First-principles data

At the r²SCAN+rVV10 level, C on Bi's site in BiSbTe3 (space group P2/m) (an ordered alloy) shows a distance from the C atom to its nearest neighbour, Te (charge +1) of 2.07 Å, a displacement of the C atom from the lattice site (charge +1) of 1.31 Å, a distance from the C atom to its nearest neighbour, Te (charge 0) of 2.09 Å, a displacement of the C atom from the lattice site (charge 0) of 1.32 Å, a distance from the C atom to its nearest neighbour, Te (charge -1) of 2.24 Å and a displacement of the C atom from the lattice site (charge -1) of 0.57 Å.